First-principles data

transition-state theory on ωB97M-V//r2SCAN+rVV10 predicts that the reaction [C2H3O2]* + HfI4 → I* + [C2H3O2]HfI3 at a full inhibitor layer of acetic acid (bound by AcOH + OH* → C2H3O2* + H2O; 3.4 per nm²), less one molecule per cell, on a-SiO$_2$ (4.1 OH/nm²) (A = 1.45 nm², P = 10 Pa) (remark: not checked against measurements; one patch of a glass that a learned potential made; the slab has a lower form; with estimated vibrations) has a common logarithm of the forward reaction rate coefficient (per second, from the adsorbed state) at 250 °C of -3.5.
transition-state theory on ωB97M-V//PBE0-D3(BJ) predicts that the gas-phase reaction Al(OEt)3 → Al(OH)(OEt)2 + C2H4 (remark: not checked against measurements) has a log10[k∞(200 °C)/s⁻¹] of -15.5, a log10[k∞(300 °C)/s⁻¹] of -10.3 and a log10[k∞(400 °C)/s⁻¹] of -6.6.
rev-vdW-DF2//r2SCAN+rVV10 gives Mo(C6H6)2 adsorbed on a full inhibitor layer of aniline (bound by aniline + OH* → C6H6N* + H2O; 4.5 per nm²) on a-Al$_2$O$_3$ (7.2 OH/nm²) (1.11 nm² of surface per supercell) (remark: not checked against measurements; a structure isn't fully relaxed; one patch of a glass that a learned potential made; the slab has a lower form) a molecular E$_{ads}$, negative for exothermic adsorption of -0.50 eV.
HSE06-D3//r2SCAN+rVV10 predicts that pyrrole adsorbed on bare Si(100), with buckled dimers (p(2×2)) (adsorbed without dissociation, 0.85/nm²) (remark: the same calculation in r2SCAN+rVV10 missed its lab check) has an E$_{ad}$ (negative values indicate attraction to the surface) of -1.86 eV.
ωB97M-V/SMD//B3LYP-D4 with no outer waters and a literature proton hydration energy predicts that the aqueous equilibrium [MoO(OH)(H2O)4]²⁺ ⇌ [MoO(OH)2(H2O)3]⁺ + H⁺ (remark: this method missed its lab check; the method's mean absolute error on like measurements is 4.1 log units) has an acidity constant pK_a at 25 °C of -8.5 and a Δ$_r$G° at 25 °C of -48.3 kJ/mol.
harmonic transition-state theory on RPBE//rev-vdW-DF2 gives the reaction Ru(CH3C(O)CC(CH3)O)* → Ru* + CH3C(O)CC(CH3)O* on Ru/Si-terminated CsCl-type RuSi(110) (remark: the saddle has no imaginary mode on a rigid slab) a log10(k$_f$/s⁻¹) at 200 °C of 5.6, a log10(k$_f$/s⁻¹) at 300 °C of 6.8, a log10(k$_f$/s⁻¹) at 400 °C of 7.6 and a 300 °C reverse rate constant per site at unit coverages, log10(k/s⁻¹) of 9.6.
PBEsol (partly with r2SCAN force constants) + T-matrix and Boltzmann transport gives Ta at the Ga position in beta-gallium(III) oxide (space group C2/m) (Ga_oct site, charge state +2, n$_{def}$ = 1 × 10²⁰ cm⁻³, scattering by free carriers not included) (remark: the same calculation in r2SCAN missed its lab check on dopants that give free carriers; the defect's scattering is probably a little low; the longest shear waves are probably too slow) a mean phonon-defect scattering rate at 1 THz (force-constant perturbation only) of 0.69 ns⁻¹.
r²SCAN predicts that cubic aluminum (space group Fm-3m) (under (001)[110] shear, all other stress components relaxed) (remark: not checked against measurements; approximate; only a few wavevectors were tested) has an ideal strength (true stress, limited by phonon instability) of 6.82 GPa and an engineering shear strain at the onset of instability of 20.3 %.
RPBE//rev-vdW-DF2 gives CCHCHO(ads) on Ir(111) (remark: the same calculation in rev-vdW-DF2 missed its lab check) an energy of formation from CH$_4$(g), H$_2$O(g) and H$_2$(g) of 4.43 eV.
transition-state theory on r2SCAN+rVV10 gives tricarbonyl(trimethylenemethane)ruthenium adsorbed on clean TiN(100) (1.16 nm² of surface per supercell) (remark: not checked against measurements) an Arrhenius activation energy of molecular desorption at 250 °C of 1.47 eV, a log10 of the attempt frequency for molecular desorption in s⁻¹ at 250 °C of 19.3, a decadic logarithm of the molecular desorption rate constant in s⁻¹ at 150 °C of 1.7, a decadic logarithm of the molecular desorption rate constant in s⁻¹ at 250 °C of 5.1, a decadic logarithm of the molecular desorption rate constant in s⁻¹ at 350 °C of 7.4 and a decadic logarithm of the molecular desorption rate constant in s⁻¹ at 450 °C of 9.0.
r²SCAN gives the Σ85 (920)[001] symmetric tilt grain boundary in fcc Rh (remark: not checked against measurements) an ideal work of separation of 3.91 J/m^2.
HSE06 (partly with r2SCAN force constants) + T-matrix and Boltzmann transport gives Zr at the In position in rhombohedral indium gallium zinc oxide (space group R3m) (ordered cell, defect charge +1, defect density 1e20 cm⁻³, scattering by free carriers not included) (remark: the same calculation in r2SCAN missed its lab check on dopants that give free carriers; the change in the bonds probably reaches beyond the atoms calculated; the real, disordered material conducts heat much less well) an average inverse relaxation time for phonon-defect scattering at 0.5 THz (mass term only) of 0.00061 ns⁻¹, an average inverse relaxation time for phonon-defect scattering at 1 THz (mass term only) of 0.0095 ns⁻¹, an average inverse relaxation time for phonon-defect scattering at 1.5 THz (mass term only) of 0.053 ns⁻¹, an average inverse relaxation time for phonon-defect scattering at 2 THz (mass term only) of 0.16 ns⁻¹, an average inverse relaxation time for phonon-defect scattering at 3 THz (mass term only) of 10 ns⁻¹ and an average inverse relaxation time for phonon-defect scattering at 4 THz (mass term only) of 3.7 ns⁻¹.